Computed values

orthorhombic Mo2NbVSe8 [No. 25]
functional: GGA-PBEsol
remark: doubtful: it includes the strain energy of another functional's geometry
ΔH_mix relative to MoVSe4 (Pmma) and MoNbSe4 (Pmma): 2.970 meV/atom